DFT results

| Compound | Symmetry | Method | V/N [A^3/atom] |
|---|---|---|---|
| BaBr6Ni | #166 | LDA | 26 |